NiVO4 [P2/c], ε_[010] = -1.5%, uniaxial by r2SCAN → cell volume per atom 9.2 Å3/atom
La2Ni2SnSiAs2 [P4mm] by HSE06 (remark: without LO-TO splitting) → ω_max(Γ) 350 cm⁻¹
SiO2 [P2_1/c], -2.25% equibiaxial strain in (100) by PBEsol (remark: doubtful) → unit-cell parameter a 14.06 Å, b lattice parameter 4.919 Å, relative change in the (100) interplanar spacing 0.744 %
Cu2MgGeSe4 [I-4] by r2SCAN → calculated electronic band gap 0.52 eV